Simulation summary

| Crystal | System | Method | Result |
|---|---|---|---|
| aqueous [Cu(NH2OH)(OH)(H2O)3]⁺ | square pyramidal, doublet, ligand bound by 1 amine N, protonated at O on N; ligand, in any protonation state: hydroxylamine | ωB97M-V/SMD//B3LYP-D4 with no outer waters | Cu–ligand Wiberg bond order (amine N donor) 0.25; Cu–OH Wiberg bond index 0.32; min. Cu–O(aqua) Wiberg bond order (WBO) 0.07; highest Wiberg bond index (WBI) between Cu and a coordinated water molecule 0.16 |
| [Cu(C3H6NO2)(H2O)](aq) | T-shaped, singlet, ligand bound by 1 amine N and 1 carboxyl O; ligand, in any protonation state: β-alaninate | ωB97M-V/SMD//B3LYP-D4 with no outer waters | Cu–ligand Wiberg bond order (amine N donor) 0.26; Cu–O(carboxyl) Wiberg bond index 0.07; Wiberg bond index (WBI) of the Cu–water bond 0.17 |
| aqueous-phase [Cu(C2H8N2)2(H2O)2]2+ | octahedral, doublet, ligand bound by 4 amine N; ligand, in any protonation state: ethylenediamine | ωB97M-V/SMD//B3LYP-D4 with no outer waters | Cu–ligand Wiberg bond order (amine N donor) 0.23; Wiberg bond index (WBI) of the Cu–water bond 0.04 |